DFT results

Pt4Al (I4/m, #87)
functional: r2SCAN
density of states within about 0.4 eV of the Fermi level: 0.861 states/eV per atom
highest zone-centre vibration of the computed cell: 230.0 cm⁻¹

Ca3YLu2Ir6 (Cmmm)
functional: BEEF-vdW
density of states within about 0.4 eV of the Fermi level: 0.411 states/eV per atom

YB (P21/m, #11)
functional: r2SCAN
density of states within about 0.4 eV of the Fermi level: 0.612 states/eV per atom

Mn3Fe2RuNi3Ga3 (Imm2, #44)
functional: r2SCAN+rVV10
density of states within about 0.4 eV of the Fermi level: 0.552 states/eV per atom
spin polarisation near the Fermi level: 54.30 %
largest spin moment on one atom: 3.256 μB
energy of mixing from MnRuNiGa and MnFeNiGa in the F-43m structure: -3.047 meV/atom

BaMgN4 (C2)
functional: TPSS
density of states within about 0.4 eV of the Fermi level: 0.521 states/eV per atom

In2B5N6P (R3m, #160)
functional: MS-B86bl
density of states within about 0.4 eV of the Fermi level: 0.145 states/eV per atom

Y3Co2Ni (P4/mmm, #123)
functional: PBEsol
density of states within about 0.4 eV of the Fermi level: 0.635 states/eV per atom
spin polarisation near the Fermi level: -5.43 %
largest spin moment on one atom: 0.686 μB

Ir6Cd3Al2Ga (Cmmm)
functional: MS-B86bl
density of states within about 0.4 eV of the Fermi level: 0.462 states/eV per atom

TaTiSi (I4/mmm, #139)
functional: PBEsol
remark: doubtful: it relaxed to a cell whose proportions differ from the given one's by over 8%
density of states within about 0.4 eV of the Fermi level: 0.609 states/eV per atom

ScInGeAl (P-1, #2)
functional: r2SCAN
density of states within about 0.4 eV of the Fermi level: 0.374 states/eV per atom
highest zone-centre vibration of the computed cell: 274.8 cm⁻¹

Hf2ZrGa3Al6 (Fmmm), at 2 GPa
functional: LDA
density of states within about 0.4 eV of the Fermi level: 0.314 states/eV per atom

Sr2PdAl2Ga (P-6m2, #187)
functional: vdW-DF2
density of states within about 0.4 eV of the Fermi level: 0.632 states/eV per atom
highest zone-centre vibration of the computed cell: 266.6 cm⁻¹
energy of mixing from Sr2PdGa3 and Sr2PdAl3 in the P-6m2 structure: -18.06 meV/atom

TiVO4 (Pnc2, #30)
functional: r2SCAN
density of states within about 0.4 eV of the Fermi level: 0.248 states/eV per atom
spin polarisation near the Fermi level: 99.72 %
highest zone-centre vibration of the computed cell: 752.2 cm⁻¹
largest spin moment on one atom: 0.875 μB

HfMoCN (P31m, #157)
functional: AM05
density of states within about 0.4 eV of the Fermi level: 0.431 states/eV per atom

Sc2TiZnN (P4/mmm, #123)
functional: r2SCAN
density of states within about 0.4 eV of the Fermi level: 0.501 states/eV per atom

Mn3AgAs (P-4m2)
functional: MS1
density of states within about 0.4 eV of the Fermi level: 0.562 states/eV per atom
largest spin moment on one atom: 4.094 μB

V3Ta2MoC6 (P4mm, #99)
functional: vdW-DF2
density of states within about 0.4 eV of the Fermi level: 0.513 states/eV per atom

Y3AgAuIn (I4/mmm)
functional: HSEsol
density of states within about 0.4 eV of the Fermi level: 0.501 states/eV per atom
energy of mixing from Y3Ag2In and Y3Au2In in the P4/mmm structure: -4.333 meV/atom

Y5ScSe3S3 (Cm, #8)
functional: LDA
density of states within about 0.4 eV of the Fermi level: 0.287 states/eV per atom

FePd3 (R-3m, #166)
functional: optB88-vdW
density of states within about 0.4 eV of the Fermi level: 1.090 states/eV per atom
spin polarisation near the Fermi level: -54.34 %
largest spin moment on one atom: 3.192 μB
experiment: FePd3 (Cu3Au type, Pm-3m): ordered moment = 2.86 μB (for Fe)

LaLuCo2Si2 (Imma, #74), +2.4% uniaxial strain along [100]
functional: r2SCAN+rVV10+SOC
density of states within about 0.4 eV of the Fermi level: 0.562 states/eV per atom

InBY4Sb6 (Cm, #8)
functional: MS-B86bl
density of states within about 0.4 eV of the Fermi level: 0.211 states/eV per atom

NbGeSe (P4/nmm, #129)
functional: HSE06+D3(BJ)
remark: doubtful: the cells may differ in a second way, such as a distortion that only some of them made, so their differences needn't come from the stated change
density of states within about 0.4 eV of the Fermi level: 0.351 states/eV per atom
highest zone-centre vibration of the computed cell: 327.7 cm⁻¹

Au6Bi3Te2Se (Cm, #8)
functional: LDA
density of states within about 0.4 eV of the Fermi level: 0.412 states/eV per atom